PBEsol on r²SCAN+rVV10 geometries predicts that Al in place of Hf at the 180° domain wall on (010) in polar orthorhombic (Pca21) HfO2 (with the tetragonal pattern reversed and the polar layers in register, which is locally Pbca, charge -1, defect at (0, 0, 0) of the non-polar parent's cell, one defect per 53 Å² of wall) (remark: not checked against measurements; uncorrected for its images' field, which can attract the wall) has a defect–domain-wall binding energy (positive = attractive) of 0.010 eV and an absolute energy difference between the two domains of 0.000 eV.
r²SCAN+rVV10 gives Li-site In at the (11-20) 180° domain boundary in R3c LiNbO3 (Y-type domain wall, defect charge +2, position (0.25, 0.25, 0.25) referred to the paraelectric parent's rhombohedral cell, one defect per 82 Å² in the wall plane) (remark: not checked against measurements; uncorrected for its images' field, which can attract the wall) a defect–domain-wall binding energy (positive = attractive) of 0.009 eV and an absolute energy difference between the two domains of 0.000 eV.
HSE06 on r²SCAN+rVV10 geometries predicts that a vacant O site at the (100)-oriented 180° domain wall in tetragonal-phase PbTiO3 (a and b fixed to the SrTiO3 lattice, q = +2, defect site (0.5, 0.5, 0) in the paraelectric reference cell, 145 Å² of wall per defect) (remark: not checked against measurements; uncorrected for its images' field, which can attract the wall) has a defect–domain-wall binding energy (positive = attractive) of 0.383 eV and an absolute energy difference between the two domains of 0.000 eV.
HSE06 on r²SCAN+rVV10 geometries gives H in place of O at the 180° domain wall on (010) in polar orthorhombic (Pca21) Hf0.5Zr0.5O2 (with the tetragonal pattern kept and the polar layers in register, cations ordered in planes that alternate along c, charge +1, defect at (0.25, 0.75, 0.25) of the non-polar parent's cell, 3-fold O site, one defect per 53 Å² of wall) (remark: not checked against measurements; uncorrected for its images' field, which can attract the wall) a defect–domain-wall binding energy (positive = attractive) of 0.045 eV and an absolute energy difference between the two domains of 0.013 eV.
HSE06 on r²SCAN+rVV10 geometries predicts that wurtzite AlN with P replacing N at the 180° domain wall on (11-20) (armchair IDB, charge state q = 0, defect coverage of 1 per 107 Å² of domain wall) (remark: not checked against measurements) has a defect–domain-wall binding energy (positive = attractive) of 0.028 eV and an absolute energy difference between the two domains of 0.000 eV.
HSE06 on r²SCAN+rVV10 geometries predicts that F-doped 180° (010) domain wall (F on the O site) in the polar orthorhombic Pca2_1 phase of Hf0.5Zr0.5O2 (tetragonal pattern preserved, polar layers aligned, layered cation ordering along c, charge state +1, defect at (0.25, 0.75, 0.25) in the nonpolar parent cell, 3-fold coordinated O site, one defect per 53 Å² of wall area) (remark: not checked against measurements; uncorrected for its images' field, which can attract the wall) has a defect–domain-wall binding energy (positive = attractive) of -0.003 eV and an absolute energy difference between the two domains of 0.013 eV.
r²SCAN on r²SCAN+rVV10 geometries gives a (Sc_Al)₂ complex at the 180° domain wall lying in the (10-10) plane of wurtzite AlN (zigzag IDB* with a defect of charge 0 per 93 Å² of wall, located at (0.333, 0.667, 0) and (-0.667, -0.333, 0) in non-polar parent coordinates) (remark: not checked against measurements) a defect–domain-wall binding energy (positive = attractive) of 0.057 eV and an absolute energy difference between the two domains of 0.000 eV.
PBEsol on r²SCAN+rVV10 geometries predicts that C-doped 180° (010) domain wall (C on the O site) in the polar orthorhombic Pca2_1 phase of Hf0.5Zr0.5O2 (with the tetragonal pattern reversed and the polar layers in register, which is locally Pbca, cations ordered in planes that alternate along c, charge -2, defect at (0.25, 0.75, 0.25) of the non-polar parent's cell, 3-fold O site, one defect per 53 Å² of wall) (remark: not checked against measurements; uncorrected for its images' field, which can attract the wall) has a defect–domain-wall binding energy (positive = attractive) of 0.005 eV and an absolute energy difference between the two domains of 0.001 eV.
PBEsol on r²SCAN+rVV10 geometries gives Nb-site W at the (11-20) 180° domain boundary in R3c LiNbO3 (Y-type domain wall, defect charge +1, position (0, 0, 0) referred to the paraelectric parent's rhombohedral cell, one defect per 82 Å² in the wall plane) (remark: not checked against measurements; uncorrected for its images' field, which can attract the wall) a defect–domain-wall binding energy (positive = attractive) of 0.002 eV and an absolute energy difference between the two domains of 0.002 eV.
r²SCAN+rVV10 predicts that a vacancy of O at the head-to-tail 90° domain wall on (011) in polar orthorhombic (Pca21) HfO2 (a twin that exchanges b and c, by the operation (a,c,b), charge +2, defect at (0.25, 0.75, 0.75) of the non-polar parent's cell, 3-fold O site, one defect per 74 Å² of wall) (remark: not checked against measurements; the periodic cell distorts the wall's potential step; a lower state, in which the wall leaves or distant rows reverse, isn't counted; the wall slides freely from some places; uncorrected for its images' field, which can attract the wall) has a defect–domain-wall binding energy (positive = attractive) of 0.872 eV.
r²SCAN+rVV10 gives La-doped 180° (010) domain wall (La on the Hf site) in the polar orthorhombic Pca2_1 phase of Hf0.5Zr0.5O2 (tetragonal pattern continued through the wall, zero offset of the polar layers, cation order of alternating c planes, one defect (q = -1) per 53 Å² of wall, located at (0, 0, 0) in the cell of the nonpolar parent) (remark: not checked against measurements; the wall slides freely from some places; uncorrected for its images' field, which can attract the wall) a defect–domain-wall binding energy (positive = attractive) of 0.184 eV.
PBEsol on r²SCAN+rVV10 geometries gives (Sc_Al, O_N) defect pair at the 180° domain wall parallel to (21-30) in hexagonal wurtzite AlN (IDB* with kinks 2.5 u.c. apart, migration step = shift of the existing kinks, q = +1, r1 = (0.333, 0.667, 0), r2 = (0.333, 0.667, 0.5) (fractional, nonpolar parent cell), A_wall = 82 Å² per defect) (remark: not checked against measurements; uncorrected for its images' field, which can attract the wall) a defect–domain-wall binding energy (positive = attractive) of 0.149 eV and an absolute energy difference between the two domains of 0.261 eV.
LDA on r²SCAN+rVV10 geometries gives wurtzite AlN with Mg replacing Al at the 180° domain wall on (21-30) (IDB* domain wall, kink-to-kink distance 2½ cells, step carried by the kinks already present, charge state q = -1, planar defect density of 1 per 82 Å² of wall) (remark: not checked against measurements; uncorrected for its images' field, which can attract the wall) a defect–domain-wall binding energy (positive = attractive) of 0.077 eV and an absolute energy difference between the two domains of 0.000 eV.
HSE06 on r²SCAN+rVV10 geometries gives Si-doped 180° (010) domain wall (Si on the Hf site) in the polar orthorhombic Pca2_1 phase of Hf0.5Zr0.5O2 (X2^- mode changes sign across the DW, polar layers unshifted (locally Pbca), [001] layered cation ordering, q = 0, site (0, 0, 0) in the nonpolar reference cell, 1 defect/53 Å² of DW) (remark: not checked against measurements) a defect–domain-wall binding energy (positive = attractive) of 0.013 eV and an absolute energy difference between the two domains of 0.001 eV.
HSE06 on r²SCAN+rVV10 geometries predicts that Si_Hf at the head-to-tail 90° (011) DW in o-HfO2 (Pca21) (twinning by the b/c axis swap (a,c,b), defect in charge state 0 located at (0, 0, 0) in the cell of the nonpolar parent structure, one per 74 Å² of twin wall) (remark: not checked against measurements; the wall slides freely from some places) has a defect–domain-wall binding energy (positive = attractive) of 0.591 eV.
r²SCAN+rVV10 predicts that a vacancy of N at the 180° domain wall on (21-30) in wurtzite AlN (an IDB* with a kink every 2½ cells, whose step moves those kinks, at +2% biaxial strain across the polar axis, charge +1, one defect per 82 Å² of wall) (remark: not checked against measurements; uncorrected for its images' field, which can attract the wall) has a defect–domain-wall binding energy (positive = attractive) of 0.191 eV and an absolute energy difference between the two domains of 0.000 eV.